First-principles data

| formula | symmetry | theory | result |
|---|---|---|---|
| CrRu₂ | Cm, #8 | r2SCAN | formation energy from the elements 0.1 eV atom⁻¹ |
| BaSrTiSe₄ | P2₁/m, #11 | HSE06 | theoretical smallest direct gap 2.60 eV; theoretical Eg^SOC 2.56 eV |
| CaZn2Ga2 | I4/mmm | r2SCAN | theoretical band gap 0.0 eV |
| SrAu₂As₄ | Fddd, #70 | r²SCAN+rVV10 | imaginary dielectric function ε2 (interband only) at 3 eV 19; imaginary dielectric function ε2 (interband only) at 5 eV 10 |